Relaxed structures from a DFT study of a Ga vacancy near the interface of SiO2 on GaN(1-100)

They can include metastable forms and reference structures, such as a clean host or a free molecule. Learned potentials proposed many of the starting structures, and made any amorphous part.

A periodic cell (Ga79H4N80O70Si35, charge +4, net moment 1 μB), relaxed in HSE06:
268
Lattice="12.7344 0 0 0 10.3688 0 -0.7418 0.9081 25.2844" pbc="T T T"
N 10.854 4.673 0.411
Ga 10.874 2.709 0.569
N 1.38 4.743 0.645
N 4.571 4.819 0.635
Ga 10.91 7.936 0.622
Ga 1.381 8.049 0.577
N 10.839 9.88 0.649
N 1.453 10.028 0.608
Ga 1.388 2.782 0.661
N 7.68 4.609 0.725
Ga 7.721 8.018 0.683
Ga 4.585 2.868 0.794
Ga 4.549 8.059 0.788
N 4.61 10.006 0.836
Ga 7.707 2.695 0.938
N 7.679 9.982 0.917
Ga 12.421 5.43 1.331
Ga 12.503 0.234 1.447
Ga 9.307 5.362 1.518
Ga 2.982 5.492 1.489
N 12.496 2.18 1.566
N 9.331 7.308 1.625
N 12.542 7.363 1.592
Ga 9.331 0.209 1.702
Ga 2.977 0.283 1.659
N 2.963 2.234 1.694
N 9.384 2.152 1.729
Ga 6.144 5.426 1.659
N 2.903 7.415 1.69
N 6.143 7.366 1.705
Ga 6.134 0.273 1.83
N 6.088 2.213 1.862
N 12.448 4.767 3.309
Ga 12.466 2.796 3.378
N 2.947 4.799 3.445
N 9.309 4.781 3.43
Ga 9.325 7.979 3.439
Ga 12.471 8.031 3.386
N 12.508 9.973 3.373
Ga 2.961 2.835 3.491
Ga 9.34 2.826 3.505
Ga 6.164 8.021 3.511
Ga 2.967 8.06 3.478
N 9.337 9.933 3.527
N 2.972 9.999 3.504
Ga 6.129 2.863 3.621
N 6.073 4.819 3.579
N 6.13 9.968 3.627
Ga 1.302 5.561 3.873
Ga 1.34 0.169 4.333
Ga 10.902 5.435 4.313
Ga 7.763 0.241 4.448
Ga 10.937 0.23 4.366
N 1.332 2.189 4.37
N 10.943 2.188 4.411
Ga 7.734 5.441 4.391
Ga 4.465 5.505 4.421
N 1.351 7.363 4.407
N 4.528 7.411 4.443
N 7.753 7.381 4.435
N 10.944 7.372 4.388
Ga 4.539 0.259 4.476
N 7.755 2.201 4.461
N 4.506 2.254 4.521
Ga 1.335 2.385 6.214
Ga 10.91 2.806 6.226
N 7.712 4.792 6.242
N 10.925 4.777 6.186
Ga 1.375 7.891 6.246
Ga 10.922 8.035 6.201
N 1.393 9.885 6.233
N 10.943 9.969 6.222
Ga 7.749 2.83 6.274
Ga 4.507 2.866 6.331
Ga 4.63 7.976 6.269
Ga 7.784 8.041 6.257
N 4.55 9.921 6.293
N 7.758 9.988 6.285
N 4.316 4.985 6.524
N 2.931 2.155 7.152
N 6.124 2.238 7.174
N 9.344 2.21 7.193
N 12.493 2.164 7.168
Ga 9.287 5.43 7.172
Ga 6.214 5.481 7.244
N -0.192 7.38 7.222
N 6.195 7.4 7.205
N 9.383 7.375 7.167
Ga 2.981 10.522 7.195
Ga 12.503 10.515 7.189
Ga 6.158 10.622 7.181
Ga 9.355 10.62 7.18
N 3.104 7.005 7.277
Ga 12.161 5.55 7.35
N 3.338 5.586 7.389
N 3.101 4.985 8.647
Ga 2.994 2.845 8.938
Ga -0.212 2.808 9.012
Ga 6.197 2.847 9.026
Ga 9.358 2.84 9.046
N -0.182 4.777 8.988
N 6.23 4.801 9.023
N 9.389 4.797 9.001
Ga 9.398 8.032 9.015
N 2.984 9.917 8.996
N -0.181 9.982 9.018
N 6.169 10.003 8.997
N 9.378 9.983 8.999
Ga -0.155 8.055 9.13
Ga 6.199 8.064 9.05
Ga 3.014 7.984 9.159
N 1.42 2.216 9.835
N 4.562 2.221 9.851
Ga 1.384 5.519 9.87
Ga 4.687 5.496 9.921
N 7.803 7.374 9.882
Ga 4.579 10.604 9.939
Ga 7.769 10.639 9.913
N 7.763 2.225 9.967
N 10.954 2.211 9.951
Ga 7.823 5.425 9.996
Ga 10.919 5.424 10.03
N 4.617 7.412 10.015
N 10.986 7.37 9.966
Ga 1.417 10.583 9.966
Ga 10.952 10.619 9.953
N 1.428 7.418 10.08
N 1.428 4.839 11.632
Ga 4.574 2.845 11.695
Ga 1.41 2.875 11.654
N 4.575 4.802 11.658
Ga 7.808 8.047 11.689
N 4.559 9.978 11.739
N 7.751 9.989 11.692
N 10.974 9.959 11.745
Ga 10.967 2.847 11.819
N 7.82 4.782 11.82
N 10.938 4.795 11.825
Ga 10.988 8.013 11.826
N 1.416 9.944 11.766
Ga 7.738 2.841 11.858
Ga 4.612 8.052 11.921
Ga 1.453 8.038 12.11
N 2.972 2.226 12.518
N -0.128 2.152 12.603
N 6.282 7.335 12.623
Ga 9.352 10.588 12.636
N 6.109 2.148 12.726
N 9.364 2.151 12.66
Ga -0.164 5.378 12.747
Ga 3.015 5.431 12.658
Ga 6.178 5.389 12.683
N 9.352 7.423 12.669
Ga -0.175 10.556 12.725
Ga 6.168 10.558 12.702
Ga 2.99 10.628 12.755
Ga 9.368 5.449 12.87
N -0.203 7.319 12.915
N 3.125 7.373 13.111
H 9.397 2.426 13.644
O 2.867 4.445 14.124
Si 2.904 2.863 14.176
O -0.119 4.342 14.217
O 5.968 4.407 14.172
O 6.108 9.524 14.191
O 9.178 9.771 14.211
H 2.915 10.25 14.223
Si 0.063 2.759 14.259
Si 6.398 7.96 14.291
Si 9.245 8.181 14.293
O -0.17 9.593 14.264
Si 5.767 2.837 14.357
O 9.481 5.011 14.607
Si 12.189 8.067 14.556
O 1.527 2.277 14.774
O 4.28 2.352 14.813
O 5.234 7.053 14.935
Si 3.662 7.469 14.947
O 7.856 7.591 14.902
O 10.64 7.752 14.94
O 11.654 1.932 15.025
O 6.677 2.142 15.442
O 3.726 8.908 15.701
O 0.195 7.36 15.777
O 2.875 6.419 15.861
Si 9.362 4.684 16.189
O 7.898 4.109 16.503
Si 11.366 2.261 16.594
O 10.387 3.51 16.589
Si 7.28 2.676 16.851
O 8.253 1.447 17.133
O 0.036 2.678 17.247
O 9.614 5.857 17.254
Si 3.905 9.157 17.324
O 10.772 0.986 17.367
Si 0.113 7.559 17.411
Si 2.802 6.39 17.506
O 0.405 9.136 17.591
O 2.789 10.276 17.654
O 1.261 6.557 17.949
O 3.64 7.693 17.972
O 5.289 9.623 18.032
O 6.319 2.927 18.099
Si 9.37 1.033 18.182
O 3.445 5.075 18.171
O 11.488 7.254 18.194
Si 1.438 9.973 18.495
Si 10.121 6.519 18.635
Si 0.438 2.486 18.804
O 9.041 9.984 18.791
O 0.809 0.948 19.072
O 1.65 3.45 19.092
O 8.942 7.483 19.153
O 9.437 2.189 19.312
Si 3.11 3.993 19.34
O 4.156 2.779 19.384
Si 5.736 2.533 19.544
Si 5.636 9.83 19.631
O 11.954 2.919 19.749
O 1.84 8.997 19.692
Si 8.553 8.876 19.84
O 6.045 0.999 19.884
O 10.431 5.572 19.935
O 6.945 8.962 20.062
Si 10.607 2.367 20.416
O 4.32 9.528 20.551
O 6.367 3.403 20.768
O 3.131 4.638 20.815
Si 2.918 8.756 20.843
O 3.285 7.207 20.932
O 10.909 0.9 20.992
O 8.154 5.307 21.173
O 9.42 9.081 21.215
Si 9.751 5.04 21.304
O 5.471 5.818 21.252
O 10.083 3.465 21.476
Si 6.678 4.776 21.543
Si 3.869 5.859 21.515
O 12.049 8.951 21.788
Si 10.709 9.885 21.782
O 2.064 9.131 22.162
O 10.312 5.724 22.713
Si 0.579 9.254 22.777
O 3.485 5.763 23.113
O 0.293 10.836 23.133
O 6.697 4.69 23.187
O 10.508 10.366 23.323
O 8.198 11.032 23.845
O 2.618 0.87 23.859
O 5.415 11.049 23.903
O 8.25 6.64 24.009
Si 9.852 6.446 24.073
Si 1.085 1.273 24.237
O 5.617 6.844 24.178
O 0.546 8.399 24.159
Si 9.738 1.012 24.26
Si 6.879 5.865 24.251
Si 4.029 6.609 24.344
O 10.095 2.57 24.368
O 0.781 2.833 24.368
O 10.483 7.863 24.408
Si 6.844 1.161 24.541
Si 4.021 1.29 24.488
H 7.015 8.742 24.457
O 4.063 2.88 24.557
O 3.422 8.062 24.559
O 6.92 2.731 24.677
H 0.684 5.97 24.955

A periodic cell (Ga79H4N80O70Si35, charge +3), relaxed in HSE06:
268
Lattice="12.7344 0 0 0 10.3688 0 -0.7418 0.9081 25.2844" pbc="T T T"
N 10.897 4.663 0.403
Ga 10.912 2.695 0.573
N 1.413 4.725 0.636
N 4.608 4.799 0.603
Ga 10.943 7.917 0.631
Ga 1.41 8.026 0.584
N 10.871 9.863 0.648
N 1.478 10.007 0.601
Ga 1.421 2.766 0.656
N 7.739 4.586 0.679
Ga 7.765 8 0.661
Ga 4.62 2.846 0.778
Ga 4.574 8.039 0.777
N 4.638 9.986 0.825
Ga 7.748 2.676 0.917
N 7.716 9.964 0.9
Ga 12.467 5.409 1.353
Ga 12.534 0.217 1.457
Ga 9.348 5.339 1.518
Ga 3.024 5.459 1.492
N 12.531 2.165 1.568
Ga 6.202 5.398 1.612
N 9.362 7.289 1.623
N 12.57 7.346 1.599
Ga 9.361 0.192 1.704
Ga 3.003 0.261 1.656
N 9.42 2.135 1.722
N 2.995 2.209 1.673
N 6.182 7.345 1.657
N 2.933 7.39 1.678
Ga 6.168 0.249 1.816
N 6.132 2.182 1.826
N 12.507 4.76 3.322
Ga 12.507 2.788 3.386
N 3.008 4.78 3.396
N 9.377 4.764 3.419
Ga 9.357 7.958 3.442
Ga 12.506 8.009 3.402
N 12.536 9.956 3.378
Ga 3.006 2.819 3.475
Ga 9.376 2.809 3.503
N 6.181 4.792 3.454
Ga 2.99 8.023 3.476
Ga 6.214 7.98 3.459
N 9.367 9.915 3.525
N 2.984 9.961 3.493
Ga 6.17 2.847 3.587
N 6.165 9.924 3.608
Ga 1.381 5.526 3.908
Ga 1.368 0.166 4.341
Ga 10.955 5.421 4.33
Ga 4.562 0.249 4.427
Ga 7.785 0.221 4.445
Ga 10.963 0.221 4.37
N 1.371 2.181 4.371
N 4.55 2.176 4.447
N 7.789 2.178 4.449
N 10.979 2.179 4.414
Ga 4.586 5.394 4.429
Ga 7.779 5.4 4.376
N 1.38 7.341 4.431
N 4.562 7.362 4.401
N 7.78 7.354 4.426
N 10.971 7.362 4.401
Ga 4.851 8.073 6.1
Ga 1.388 2.419 6.219
Ga 10.944 2.809 6.232
Ga 4.596 2.895 6.243
N 4.656 4.759 6.179
N 7.799 4.784 6.228
N 10.992 4.778 6.206
Ga 10.921 8.034 6.219
N 1.398 9.894 6.24
N 10.956 9.972 6.228
Ga 7.775 2.833 6.265
Ga 1.329 7.913 6.266
Ga 7.81 8.008 6.256
N 4.568 9.935 6.272
N 7.774 9.957 6.28
N 2.986 2.162 7.141
Ga 6.14 5.394 7.122
Ga 6.188 0.263 7.184
N -0.204 2.184 7.177
N 6.176 2.193 7.169
N 9.375 2.205 7.192
Ga 9.321 5.421 7.173
N 6.181 7.373 7.198
N 9.385 7.371 7.182
Ga 2.994 10.536 7.197
Ga 12.515 10.538 7.195
Ga 9.363 10.62 7.177
N 12.496 7.407 7.253
Ga 12.228 5.551 7.38
N 2.631 6.936 7.591
N 2.477 5.683 7.688
N 2.882 5.03 8.834
Ga 2.941 2.894 8.918
Ga -0.235 2.827 9.028
Ga 9.335 2.845 9.041
Ga 6.162 2.864 8.992
N 6.158 4.82 8.985
N 9.35 4.801 9.011
Ga 9.367 8.037 9.022
Ga 6.16 8.062 9.038
N 2.952 9.941 9.013
N -0.204 9.999 9.031
N 6.14 10.002 8.996
N 9.355 9.99 9.003
N -0.248 4.797 9.063
Ga -0.2 8.073 9.156
Ga 2.955 8.032 9.28
N 4.524 2.254 9.838
N 1.39 2.232 9.86
Ga 4.601 5.527 9.879
N 7.764 7.382 9.88
Ga 4.553 10.636 9.932
Ga 7.738 10.65 9.904
N 7.731 2.236 9.956
N 10.927 2.221 9.966
Ga 7.752 5.428 9.955
Ga 1.26 5.533 10.038
N 4.59 7.444 10.041
N 10.942 7.383 9.994
Ga 1.386 10.615 9.982
Ga 10.925 10.632 9.96
Ga 10.86 5.432 10.053
N 1.353 7.441 10.184
N 4.523 4.835 11.643
Ga 1.378 2.882 11.68
Ga 4.541 2.877 11.674
Ga 7.771 8.057 11.683
N 4.527 10.002 11.738
N 7.718 10.001 11.688
Ga 7.705 2.858 11.832
Ga 10.933 2.864 11.83
N 1.356 4.842 11.763
N 7.775 4.8 11.8
Ga 10.947 8.026 11.843
N 1.384 9.971 11.792
N 10.943 9.973 11.758
N 10.892 4.811 11.86
Ga 4.588 8.075 11.93
Ga 1.401 8.064 12.157
N 2.954 2.252 12.532
N -0.163 2.171 12.629
N 6.251 7.35 12.635
Ga 9.313 10.604 12.632
N 6.078 2.169 12.71
N 9.323 2.167 12.659
Ga 2.988 5.446 12.695
Ga 6.131 5.403 12.654
N 9.308 7.441 12.686
Ga -0.213 10.576 12.742
Ga 6.136 10.578 12.693
Ga -0.233 5.389 12.83
Ga 2.967 10.652 12.76
Ga 9.31 5.462 12.869
N -0.257 7.337 12.96
N 3.094 7.399 13.136
H 9.342 2.442 13.643
Si 2.9 2.878 14.19
O 5.946 4.428 14.159
O 2.887 4.461 14.168
O 6.073 9.544 14.187
O 9.137 9.796 14.214
H 2.903 10.277 14.23
Si 0.04 2.764 14.285
Si 5.755 2.857 14.336
O -0.18 4.343 14.294
Si 6.365 7.979 14.295
Si 9.201 8.206 14.303
O -0.206 9.617 14.288
O 9.439 5.032 14.615
Si 12.139 8.095 14.581
O 1.517 2.299 14.787
O 4.279 2.357 14.823
Si 3.632 7.496 14.948
O 7.817 7.62 14.924
O 11.649 1.909 15.049
O 5.202 7.077 14.954
O 10.591 7.787 14.973
O 6.7 2.173 15.404
O 3.701 8.932 15.712
O 0.15 7.384 15.799
O 2.836 6.454 15.868
Si 9.346 4.697 16.193
O 7.883 4.133 16.541
Si 11.348 2.266 16.604
O 10.36 3.507 16.578
Si 7.267 2.687 16.834
O 8.238 1.46 17.136
O 0.016 2.697 17.256
O 9.632 5.862 17.26
Si 3.897 9.171 17.33
O 10.758 0.996 17.392
Si 0.094 7.589 17.428
Si 2.778 6.411 17.509
O 0.403 9.164 17.604
O 2.793 10.299 17.674
O 1.24 6.582 17.965
O 3.623 7.708 17.98
O 5.287 9.622 18.036
O 6.27 2.91 18.058
Si 9.348 1.038 18.189
O 3.421 5.089 18.162
O 11.473 7.296 18.223
Si 1.438 9.997 18.508
Si 10.118 6.527 18.645
Si 0.422 2.506 18.81
O 9.02 9.98 18.782
O 0.812 0.975 19.082
O 1.624 3.482 19.106
O 8.927 7.477 19.163
O 9.41 2.181 19.331
Si 3.097 4.003 19.332
O 4.129 2.777 19.362
Si 5.713 2.537 19.518
Si 5.633 9.836 19.634
O 11.93 2.927 19.747
O 1.834 9.019 19.704
Si 8.549 8.877 19.844
O 6.03 1.009 19.877
O 10.443 5.573 19.934
O 6.942 8.972 20.074
Si 10.593 2.361 20.422
O 4.32 9.532 20.556
O 6.361 3.422 20.719
O 3.152 4.639 20.807
Si 2.92 8.752 20.843
O 3.291 7.202 20.895
O 10.916 0.893 20.983
O 8.17 5.306 21.158
O 5.49 5.834 21.222
O 9.431 9.083 21.208
Si 9.766 5.04 21.307
O 10.078 3.461 21.482
Si 6.688 4.78 21.516
Si 3.889 5.867 21.497
O 12.063 8.943 21.78
Si 10.725 9.879 21.781
O 2.075 9.099 22.17
O 10.352 5.72 22.702
Si 0.589 9.238 22.782
O 3.511 5.769 23.088
O 0.319 10.823 23.125
O 6.705 4.673 23.153
O 10.539 10.361 23.318
O 8.232 11.015 23.831
O 5.446 11.032 23.894
O 2.643 11.219 23.851
O 8.288 6.612 23.957
Si 9.888 6.434 24.071
O 5.654 6.826 24.15
Si 1.11 1.253 24.237
Si 6.917 5.844 24.223
O 0.553 8.384 24.161
Si 9.768 0.998 24.265
Si 4.065 6.597 24.331
O 10.126 2.556 24.367
O 0.801 2.813 24.359
O 10.497 7.862 24.4
H 7.086 8.719 24.436
Si 6.878 1.146 24.529
Si 4.048 1.269 24.481
O 4.09 2.859 24.534
O 3.462 8.053 24.536
O 6.966 2.716 24.65
H 0.707 5.954 24.948

A periodic cell (Ga79H4N80O70Si35, charge +3), relaxed in HSE06:
268
Lattice="12.7344 0 0 0 10.3688 0 -0.7418 0.9081 25.2844" pbc="T T T"
N 10.883 4.685 0.4
Ga 10.899 2.716 0.568
N 1.403 4.746 0.635
N 4.596 4.818 0.61
Ga 10.927 7.937 0.623
Ga 1.401 8.047 0.586
N 10.854 9.884 0.636
N 1.468 10.03 0.594
Ga 1.413 2.787 0.652
N 7.72 4.608 0.689
Ga 7.739 8.015 0.674
Ga 4.61 2.865 0.778
Ga 4.565 8.054 0.785
N 4.629 10.004 0.817
Ga 7.734 2.694 0.916
N 7.705 9.981 0.892
Ga 12.455 5.433 1.345
Ga 12.518 0.241 1.441
Ga 9.333 5.361 1.518
Ga 3.011 5.482 1.498
N 12.519 2.19 1.56
Ga 6.181 5.423 1.632
N 9.349 7.307 1.618
N 12.553 7.37 1.584
Ga 9.347 0.21 1.697
Ga 2.998 0.279 1.655
N 2.985 2.231 1.67
N 9.409 2.154 1.719
N 2.92 7.412 1.676
N 6.165 7.365 1.68
Ga 6.158 0.262 1.813
N 6.121 2.199 1.825
N 12.489 4.788 3.313
Ga 12.499 2.819 3.378
N 2.984 4.805 3.406
N 9.357 4.778 3.418
Ga 9.334 7.976 3.437
Ga 12.495 8.035 3.389
N 12.512 9.982 3.351
Ga 2.996 2.846 3.473
Ga 9.363 2.824 3.5
N 6.151 4.804 3.48
Ga 2.989 8.036 3.485
Ga 6.162 7.992 3.509
N 9.354 9.933 3.517
N 2.978 9.982 3.486
Ga 6.154 2.859 3.587
N 6.16 9.943 3.595
Ga 1.359 5.575 3.899
Ga 1.349 0.206 4.291
Ga 10.937 5.445 4.31
Ga 4.565 0.247 4.437
Ga 7.77 0.227 4.437
Ga 10.951 0.238 4.355
N 1.361 2.217 4.354
N 4.538 2.195 4.448
N 7.779 2.188 4.449
N 10.971 2.198 4.41
Ga 4.552 5.436 4.44
Ga 7.76 5.42 4.371
N 1.346 7.389 4.408
N 4.545 7.38 4.428
N 7.768 7.365 4.422
N 10.954 7.382 4.386
Ga 1.388 2.316 6.213
Ga 10.936 2.825 6.222
Ga 4.59 2.862 6.25
N 4.621 4.752 6.216
N 7.775 4.784 6.23
N 10.966 4.793 6.196
Ga 7.751 8.013 6.245
Ga 10.914 8.048 6.197
N 1.328 10.034 6.187
N 4.606 9.954 6.246
N 10.935 9.984 6.219
Ga 7.768 2.833 6.261
Ga 1.397 8.006 6.255
Ga 4.544 7.975 6.272
N 7.771 9.963 6.275
N 2.997 2.103 7.133
Ga 6.138 5.424 7.121
Ga 2.998 10.401 7.135
N 6.179 2.191 7.181
N 9.371 2.209 7.192
N 12.515 2.207 7.182
Ga 9.302 5.437 7.154
N 6.162 7.371 7.179
N 9.374 7.38 7.17
N 12.518 7.424 7.222
N 2.941 7.652 7.236
Ga 6.17 10.611 7.155
Ga 9.348 10.619 7.163
Ga 12.482 10.566 7.178
Ga 12.192 5.591 7.349
N 2.772 5.133 7.571
N 2.992 4.978 8.66
Ga 2.983 2.284 8.986
Ga -0.231 2.826 9.01
Ga 6.192 2.837 8.99
Ga 9.345 2.833 9.031
N -0.231 4.805 9.029
N 6.195 4.796 8.996
N 9.364 4.791 9.002
Ga 6.178 8.035 8.989
Ga 9.369 8.033 9.001
N -0.218 9.994 9.019
N 6.169 9.971 8.991
N 9.363 9.985 9.001
Ga -0.202 8.075 9.095
Ga 2.963 8.071 9.064
N 2.964 10.073 9.06
N 1.351 2.188 9.898
N 4.609 2.182 9.903
N 7.773 7.365 9.883
Ga 7.753 10.634 9.901
N 7.752 2.223 9.97
N 10.94 2.223 9.966
Ga 7.799 5.417 9.965
Ga 10.85 5.43 10.043
Ga 4.82 5.564 10.019
N 4.556 7.434 10.006
N 10.957 7.375 9.982
Ga 1.34 10.548 10.018
Ga 4.626 10.551 9.976
Ga 10.924 10.629 9.954
Ga 1.102 5.62 10.105
N 1.396 7.469 10.119
Ga 4.566 2.849 11.708
Ga 1.381 2.876 11.69
N 4.552 4.812 11.694
Ga 7.779 8.046 11.677
N 7.727 9.99 11.694
Ga 7.72 2.839 11.843
Ga 10.942 2.852 11.827
N 1.366 4.843 11.755
N 7.79 4.785 11.816
Ga 10.958 8.022 11.828
N 1.381 9.951 11.824
N 4.546 9.969 11.78
N 10.953 9.968 11.757
N 10.91 4.804 11.853
Ga 4.58 8.049 11.919
Ga 1.422 8.053 12.145
N 2.958 2.24 12.536
N -0.157 2.165 12.639
N 6.255 7.336 12.632
Ga 9.323 10.59 12.635
N 6.097 2.151 12.742
N 9.34 2.154 12.669
Ga 2.995 5.443 12.705
Ga 6.173 5.389 12.72
N 9.322 7.428 12.677
Ga 6.158 10.557 12.72
Ga -0.217 10.568 12.76
Ga 2.974 10.635 12.774
Ga -0.239 5.385 12.855
Ga 9.33 5.453 12.872
N -0.241 7.329 12.951
N 3.1 7.382 13.136
H 9.365 2.428 13.652
Si 2.898 2.862 14.197
O 2.874 4.445 14.165
O 5.962 4.405 14.204
O 6.101 9.53 14.214
O 9.15 9.775 14.216
H 2.902 10.279 14.248
Si 0.041 2.752 14.296
O -0.164 4.335 14.306
Si 6.377 7.964 14.297
Si 9.214 8.185 14.297
O -0.213 9.609 14.302
Si 5.762 2.832 14.368
O 9.468 5.02 14.615
Si 12.149 8.082 14.582
O 1.517 2.282 14.793
O 4.275 2.345 14.83
O 5.212 7.056 14.947
O 7.831 7.587 14.911
Si 3.643 7.482 14.957
O 10.602 7.759 14.964
O 11.646 1.904 15.057
O 6.68 2.137 15.448
O 3.719 8.92 15.711
O 0.163 7.368 15.794
O 2.848 6.438 15.87
Si 9.357 4.687 16.196
O 7.893 4.114 16.514
Si 11.357 2.259 16.617
O 10.377 3.506 16.591
Si 7.28 2.677 16.854
O 8.26 1.454 17.139
O 0.03 2.688 17.258
O 9.621 5.856 17.263
Si 3.904 9.164 17.334
O 10.772 0.989 17.405
Si 0.101 7.574 17.427
Si 2.789 6.4 17.515
O 0.407 9.149 17.598
O 2.792 10.287 17.664
O 1.249 6.569 17.963
O 3.633 7.699 17.976
O 5.291 9.62 18.039
O 6.309 2.922 18.093
Si 9.361 1.037 18.204
O 3.433 5.08 18.167
O 11.476 7.277 18.211
Si 1.44 9.983 18.505
Si 10.117 6.522 18.647
Si 0.434 2.495 18.814
O 9.021 9.985 18.799
O 0.813 0.96 19.079
O 1.645 3.462 19.1
O 8.934 7.482 19.16
O 9.421 2.197 19.328
Si 3.11 3.997 19.343
O 4.151 2.779 19.374
Si 5.732 2.535 19.543
Si 5.636 9.831 19.641
O 11.944 2.926 19.748
O 1.842 9.003 19.695
O 6.043 1.001 19.881
O 10.44 5.572 19.937
Si 8.551 8.875 19.855
O 6.943 8.962 20.076
Si 10.603 2.367 20.425
O 4.318 9.534 20.553
O 6.37 3.407 20.755
O 3.144 4.641 20.814
Si 2.921 8.751 20.847
O 3.297 7.203 20.898
O 10.913 0.89 20.967
O 8.168 5.302 21.16
O 5.485 5.822 21.223
O 9.43 9.08 21.217
Si 9.764 5.043 21.315
O 10.091 3.466 21.485
Si 6.688 4.779 21.535
Si 3.886 5.866 21.509
O 12.061 8.953 21.781
Si 10.723 9.886 21.785
O 2.07 9.111 22.164
O 10.342 5.732 22.705
Si 0.586 9.254 22.784
O 3.501 5.779 23.096
O 0.316 10.84 23.116
O 6.701 4.687 23.168
O 10.533 10.388 23.311
O 2.635 0.875 23.841
O 8.22 11.033 23.817
O 5.436 11.055 23.884
O 8.274 6.629 23.956
Si 9.874 6.453 24.072
O 5.641 6.841 24.144
Si 1.103 1.274 24.233
Si 6.904 5.865 24.234
O 0.55 8.403 24.16
Si 9.752 1.02 24.259
Si 4.053 6.614 24.339
O 10.109 2.579 24.36
O 0.79 2.833 24.353
O 10.48 7.885 24.387
H 7.058 8.732 24.448
Si 6.869 1.162 24.524
Si 4.04 1.289 24.478
O 4.084 2.88 24.533
O 3.454 8.071 24.537
O 6.962 2.732 24.65
H 0.701 5.978 24.948
